DFT results

When the Sr-Sn compound SrSn3 (Pm-3m, #221) (on the lattice of SrPb3) is calculated with MACE-MPA-0 (machine-learned potential), the VRH shear modulus G is 14.75 GPa, the Young's modulus (Voigt–Reuss–Hill average) is 36.77 GPa, the single-crystal elastic constant C11 is 38.58 GPa, the single-crystal elastic constant C12 is 17.04 GPa, the single-crystal elastic constant C44 is 18.20 GPa and the polycrystalline Poisson's ratio ν (Hill average) is 0.247.

When ordered Cd0.25Zn0.75O (Amm2, #38) is calculated with DFT-PBEsol, the VRH shear modulus G is 26.64 GPa, the Young's modulus (Voigt–Reuss–Hill average) is 74.36 GPa, the polycrystalline Poisson's ratio ν (Hill average) is 0.396, the longitudinal wave speed cL in a polycrystal is 5.182 km/s and the S-wave velocity of the polycrystalline material is 2.153 km/s.

When ordered Sn0.2Si0.8C (I-4m2, #119) is calculated with DFT-PBE, the VRH shear modulus G is 153.3 GPa, the Young's modulus (Voigt–Reuss–Hill average) is 363.1 GPa, the single-crystal elastic constant C11 is 432.8 GPa, the single-crystal elastic constant C12 is 25.33 GPa and the single-crystal elastic constant C13 is 119.4 GPa.

When ordered HfS1.5Se0.5 (P3m1, #156) is calculated with DFT (LDA), the VRH shear modulus G is 32.72 GPa, the Young's modulus (Voigt–Reuss–Hill average) is 79.38 GPa, the single-crystal elastic constant C11 is 151.9 GPa, the single-crystal elastic constant C12 is 30.26 GPa and the single-crystal elastic constant C13 is 11.87 GPa.

We ran MACE-MPA-0 (machine-learned potential) on barium titanium tin oxide (Ba2TiSnO6) (P4/mmm, #123) and found that its VRH shear modulus G is 89.69 GPa, its Young's modulus (Voigt–Reuss–Hill average) is 223.1 GPa, its single-crystal elastic constant C11 is 254.5 GPa, its single-crystal elastic constant C12 is 87.32 GPa, its single-crystal elastic constant C13 is 89.51 GPa and its single-crystal elastic constant C33 is 264.4 GPa.

When ordered GaAs0.5Sb0.5 (P-4m2, #115) is calculated with DFT-PBE (remark: doubtful), the VRH shear modulus G is 27.36 GPa, the Young's modulus (Voigt–Reuss–Hill average) is 69.77 GPa, the single-crystal elastic constant C11 is 82.24 GPa, the single-crystal elastic constant C12 is 37.05 GPa, the single-crystal elastic constant C13 is 35.80 GPa and the single-crystal elastic constant C33 is 83.13 GPa.

When bronze-phase TiO2 is calculated with SevenNet-0 (machine-learned potential), the VRH shear modulus G is 54.09 GPa and the Young's modulus (Voigt–Reuss–Hill average) is 146.7 GPa. In experiments on TiO2 (phase not stated), the shear modulus is 113 GPa (polycrystal, 298 K). In experiments on TiO2 (rutile, P42/mnm), the Young's modulus is 290 GPa.

When ordered ZnSe0.2Te0.8 (R3m, #160) is calculated with MACE-MPA-0 (machine-learned potential), the VRH shear modulus G is 20.91 GPa, the Young's modulus (Voigt–Reuss–Hill average) is 54.61 GPa, the single-crystal elastic constant C11 is 80.60 GPa, the single-crystal elastic constant C12 is 33.57 GPa, the single-crystal elastic constant C13 is 26.71 GPa and the single-crystal elastic constant C33 is 86.07 GPa.

We ran EAM (force field) on the Fe-Co-Pt-Cu compound Fe2Co3Pt7Cu2 (P4mm, #99) and found that its VRH shear modulus G is 59.83 GPa, its Young's modulus (Voigt–Reuss–Hill average) is 164.4 GPa, its single-crystal elastic constant C11 is 318.6 GPa, its single-crystal elastic constant C12 is 149.0 GPa, its single-crystal elastic constant C13 is 195.8 GPa and its single-crystal elastic constant C33 is 237.4 GPa.

We ran MACE-MPA-0 (machine-learned potential) on half-Heusler BiPtLu (F-43m, #216) and found that its VRH shear modulus G is 31.61 GPa, its Young's modulus (Voigt–Reuss–Hill average) is 86.20 GPa, its single-crystal elastic constant C11 is 160.7 GPa, its single-crystal elastic constant C12 is 77.45 GPa, its single-crystal elastic constant C44 is 26.26 GPa and its polycrystalline Poisson's ratio ν (Hill average) is 0.363.

We ran PET-OMat-S (machine-learned potential) on FeRhAsBi (P3m1, #156) (remark: not the ground state) and found that its VRH shear modulus G is 29.48 GPa, its Young's modulus (Voigt–Reuss–Hill average) is 77.64 GPa, its single-crystal elastic constant C11 is 94.16 GPa, its single-crystal elastic constant C12 is 43.86 GPa, its single-crystal elastic constant C13 is 63.24 GPa and its single-crystal elastic constant C33 is 126.7 GPa.

When wurtzite CdSe (P63mc) is calculated with DFT-PBEsol, the VRH shear modulus G is 14.81 GPa, the Young's modulus (Voigt–Reuss–Hill average) is 40.58 GPa, the single-crystal elastic constant C11 is 72.93 GPa, the single-crystal elastic constant C12 is 44.50 GPa and the single-crystal elastic constant C13 is 37.99 GPa. In experiments on it, the shear modulus is 15 GPa (polycrystal, 298 K), the Young's modulus is 42 GPa, the C11 is 74 GPa (hexagonal, class 6mm), the C12 is 45.2 GPa (single crystal, 298 K) and the C13 is 39.3 GPa (hexagonal, point group 6mm, single crystal).

We ran DFT-PBE on ordered Sc0.5In0.5N (P3m1, #156) and found that its VRH shear modulus G is 47.91 GPa, its Young's modulus (Voigt–Reuss–Hill average) is 128.0 GPa, its single-crystal elastic constant C11 is 211.4 GPa, its single-crystal elastic constant C12 is 109.9 GPa and its single-crystal elastic constant C13 is 93.93 GPa.

When niobium tungsten molybdenum selenide (NbW2MoSe8) (Pmm2, #25) is calculated with GFN1-xTB (tight binding), the VRH shear modulus G is 28.75 GPa, the Young's modulus (Voigt–Reuss–Hill average) is 72.52 GPa and the polycrystalline Poisson's ratio ν (Hill average) is 0.261.

When Sc2GaN3 (I4/mmm) is calculated with DFT-PBE, the VRH shear modulus G is 133.8 GPa, the Young's modulus (Voigt–Reuss–Hill average) is 326.2 GPa, the single-crystal elastic constant C11 is 391.1 GPa, the single-crystal elastic constant C12 is 54.38 GPa and the single-crystal elastic constant C13 is 130.8 GPa.

We ran MACE-MPA-0+D3(BJ) (machine-learned potential) on magnesium mercury zinc sulfide (Mg2HgZn3S6) (P3m1, #156) and found that its VRH shear modulus G is 21.96 GPa, its Young's modulus (Voigt–Reuss–Hill average) is 59.33 GPa, its single-crystal elastic constant C11 is 96.87 GPa, its single-crystal elastic constant C12 is 54.68 GPa, its single-crystal elastic constant C13 is 44.30 GPa and its single-crystal elastic constant C33 is 116.9 GPa.

We ran DFT-PBE on copper niobium oxide (CuNbO3) (R-3c, #167) and found that its VRH shear modulus G is 52.31 GPa, its Young's modulus (Voigt–Reuss–Hill average) is 144.8 GPa, its single-crystal elastic constant C11 is 321.8 GPa, its single-crystal elastic constant C12 is 179.7 GPa, its single-crystal elastic constant C13 is 154.7 GPa and its single-crystal elastic constant C33 is 264.5 GPa.

When ordered LuSb0.75P0.25 (Pm-3m, #221) is calculated with DFT-PBE (remark: doubtful), the VRH shear modulus G is 40.58 GPa, the Young's modulus (Voigt–Reuss–Hill average) is 101.2 GPa, the single-crystal elastic constant C11 is 162.0 GPa, the single-crystal elastic constant C12 is 19.23 GPa, the single-crystal elastic constant C44 is 27.28 GPa and the polycrystalline Poisson's ratio ν (Hill average) is 0.247.

When B20 CoGe is calculated with DFT (LDA), the VRH shear modulus G is 94.50 GPa, the Young's modulus (Voigt–Reuss–Hill average) is 244.0 GPa, the single-crystal elastic constant C11 is 305.6 GPa, the single-crystal elastic constant C12 is 138.9 GPa, the single-crystal elastic constant C44 is 102.8 GPa and the polycrystalline Poisson's ratio ν (Hill average) is 0.291.

We ran RPBE on lanthanum arsenide (LaAs) (F-43m, #216) and found that its VRH shear modulus G is 5.03 GPa, its Young's modulus (Voigt–Reuss–Hill average) is 14.48 GPa and its E − E_rocksalt is 422.6 meV per atom.

When lanthanum selenide (La2Se3) (R-3m, #166) is calculated with DFT (LDA), the VRH shear modulus G is 10.22 GPa, the Young's modulus (Voigt–Reuss–Hill average) is 27.40 GPa, the single-crystal elastic constant C11 is 73.72 GPa, the single-crystal elastic constant C12 is 24.59 GPa and the single-crystal elastic constant C13 is 14.82 GPa.

When ordered HgS0.5Te0.5 (P3m1, #156) is calculated with DFT-PBE (remark: doubtful), the VRH shear modulus G is 11.83 GPa, the Young's modulus (Voigt–Reuss–Hill average) is 32.34 GPa, the single-crystal elastic constant C11 is 54.95 GPa, the single-crystal elastic constant C12 is 34.63 GPa, the single-crystal elastic constant C13 is 29.34 GPa and the single-crystal elastic constant C33 is 69.68 GPa.

We ran SevenNet-l3i5 (machine-learned potential) on Sc2GaAl3N6 (Cm) and found that its VRH shear modulus G is 69.72 GPa, its Young's modulus (Voigt–Reuss–Hill average) is 183.4 GPa, its polycrystalline Poisson's ratio ν (Hill average) is 0.316, its longitudinal wave speed cL in a polycrystal is 8.341 km/s, its S-wave velocity of the polycrystalline material is 4.330 km/s and its Debye temperature (elastic) is 628.8 K.

We ran PET-OMat-S (machine-learned potential) on Mn2HgSi (P4/mmm) and found that its VRH shear modulus G is 39.61 GPa, its Young's modulus (Voigt–Reuss–Hill average) is 106.2 GPa, its polycrystalline Poisson's ratio ν (Hill average) is 0.340, its longitudinal wave speed cL in a polycrystal is 4.067 km/s, its S-wave velocity of the polycrystalline material is 2.002 km/s and its Debye temperature (elastic) is 276.2 K.